{"compound": "HfTi₄Se₈", "space_group": "R3̄m", "method": "hybrid DFT (HSE06)", "computed Eg [eV]": 0.0}
{"compound": "Li2LaIrH8", "space_group": "P-3", "method": "DFT (r2SCAN)", "cohesion energy calculated with SO coupling [eV atom⁻¹]": 3.25}
{"compound": "Hg₂InAlCl₄", "space_group": "Cm", "method": "r²SCAN+rVV10", "electron m* (∥ b) [m0]": 0.44, "conduction-band effective mass 7° off the bc-plane normal [m0]": 0.74, "effective mass mn* for electrons 7° away from the c axis [m0]": 2.0}
{"compound": "Au₄Sn", "space_group": "C2/m", "method": "DFT (r2SCAN)", "minimum gold–tin bond distance d_min [Å]": 2.90, "minimum Au–Au interatomic distance [Å]": 2.91}
{"compound": "CdIrBr₆", "space_group": "C2/m", "method": "hybrid DFT (HSE06)", "computed Eg [eV]": 1.1}
{"compound": "C₄H₁₄Cl₂NO₈Sm", "space_group": "P2₁", "method": "r²SCAN+rVV10", "electron m* (∥ b) [m0]": 1.9, "me* (11° from [101]) [m0]": 1.9, "me* (13° from [101̄]) [m0]": 5.0}
{"compound": "LaYPd₄Ga₂", "space_group": "Pmc2₁", "method": "DFT (r2SCAN)", "Pd 4d PDOS per atom integrated over occupied states": 9.3, "occupied Pd 4d band centre relative to EF [eV]": -3.27, "Ga 4s PDOS per atom integrated over occupied states": 1.2, "occupied Ga 4s band centre relative to EF [eV]": -6.83, "Ga 4p PDOS per atom integrated over occupied states": 2.2, "occupied Ga 4p band centre relative to EF [eV]": -2.79}
{"compound": "MgGa₂Bi", "space_group": "P4/mmm", "method": "DFT (r2SCAN)", "B0 [GPa]": 46}